Calculations on MnFe3Pt2Pd2 (#47) ([100] axis strained uniaxially by +2.4%) with DFT-LDA yield a magnetization M of 1.60 μ_B/atom.
In the lab, Ti (P63/mmc) shows a density of 4.5 g/cm³ (wire). In the lab, Ti (fcc, Fm-3m) shows a = 4.02 Å (film, nanostructure, nanocrystalline, initial growth stage, ion-beam sputtered). Calculations on Ti (#225) with DFT (PBE) yield a D_calc of 4.603 g/cm3, a mean nearest-neighbor separation of 2.901 Å, a cell length a of 4.103 Å and a Ti-site bond length averaged over the 12 nearest neighbours of 2.901 Å.
With MACE-MPA-0 (machine-learned potential), we obtain for CoCuAl2 (P4/mmm) an E_form of -0.42 eV atom⁻¹.
Calculations on NaCl-type MgTe (P3221 starting geometry) with PBE+D3(BJ) yield an isotropic shear modulus μ (Hill approximation) of 36.34 GPa, a modulus of elasticity (Hill average) of 89.42 GPa, a second-order elastic constant C11 of 111.9 GPa, a second-order elastic constant C12 of 27.00 GPa, a second-order elastic constant C44 of 32.75 GPa and an energy relative to the rock-salt phase of 1.84 meV atom⁻¹.
Calculations on Ge2Si (#119) (ε_biax = -2% in the (110) plane) with r2SCAN meta-GGA yield an ε_⊥ (normal to the (110) plane) of 1.402 %.
Calculations on KLiZnS2 (#119) with WC yield a calculated minimum direct band gap of 2.482 eV.
With revPBE, we obtain for Cu2AsCl (#156) (ε_biax = +2% in the (0001) plane) a density of states within about 0.2 eV of the Fermi energy of 0.413 states/eV per atom and a mean Fermi speed of 4.624 10⁵ m/s.
Calculations on ordered Cd0.625Hg0.375Te (#8) with PBE+D3 (remark: doubtful: the gap is so narrow that the bands may be inverted) yield a hole effective mass m_h* harmonically averaged over directions of 0.078 m_0.
With PET-OMat-S (machine-learned potential), we obtain for InGaAlP3 (#156) an isotropic shear modulus μ (Hill approximation) of 40.02 GPa, a modulus of elasticity (Hill average) of 101.1 GPa, a second-order elastic constant C11 of 129.9 GPa, a second-order elastic constant C12 of 43.78 GPa, a second-order elastic constant C13 of 36.61 GPa and a second-order elastic constant C33 of 145.4 GPa.
With r2SCAN meta-GGA, we obtain for LaFe3B4O12 (#155) (ε_biax = +0.75% in the (0001) plane) (remark: not the ground state) an ε_⊥ (normal to the (0001) plane) of -0.848 %.
With PET-MAD-S 1.6 (machine-learned potential), we obtain for Hf4WC5 (#166) ([0001] axis strained uniaxially by +1.6%) a strain energy of 3.376 meV atom⁻¹ and a stress along the uniaxial loading direction (positive for tension) of 5.725 GPa.
With DFT (PBE), we obtain for PbHfO2S (#123) (under 15 GPa pressure) a relative volume variation of -10.05 %.
With SevenNet-l3i5 (machine-learned potential), we obtain for CuCd2ZnO4 (#156) (remark: without LO-TO splitting) an ω_max(Γ) of 517 cm^-1.
Calculations on double perovskite Cs2CuBiCl6 with GLLB-SC yield a hole effective mass m_h* harmonically averaged over directions of 0.503 m_0.
With LAK, we obtain for ordered AlP0.5As0.5 (#8) a hole effective mass m_h* harmonically averaged over directions of 0.339 m_0.
With DFT (PBEsol), we obtain for Li2AgBi (#216) ([001] axis strained uniaxially by +1.5%) a density of states within about 0.2 eV of the Fermi energy of 0.069 states/eV per atom, a strain energy of 0.114 meV atom⁻¹ and a stress along the uniaxial loading direction (positive for tension) of 0.155 GPa.